Computed values

- orthorhombic InZnNO [No. 26]: hybrid DFT (HSE06) (remark: doubtful: it includes the strain energy of another functional's geometry) E_form -0.71 eV atom⁻¹
- triclinic Ge3Se2O4 [No. 1]: hybrid DFT (HSE06) E_form -1.16 eV atom⁻¹
- orthorhombic Ti3SiO8 [No. 71]: DFT (r2SCAN) E_form -3.20 eV atom⁻¹
- Sc6Hf3TiN8 [Cm]: DFT (r2SCAN) E_form -1.87 eV atom⁻¹